First-principles data

Calculations on orthorhombic Nb2RhAu2 in Immm, orthorhombic with r2SCAN yield a η of the EFG at Nb of 0.25.
Calculations on tetragonal Mg2Ir5ZnB2 in P4/mbm, tetragonal with r2SCAN yield a η of the EFG at B of 0.24.
Calculations on rhombohedral Rb4NaNp3S8 in R-3m, rhombohedral with r²SCAN+rVV10 yield a η of the EFG at Na of 0.07.
With r2SCAN, we obtain for Ta2PtAl in Immm a η of the EFG at Ta of 0.06, a Vzz(Pt) of 27.6 ×10²¹ V/m² and a η of the EFG at Pt of 0.81.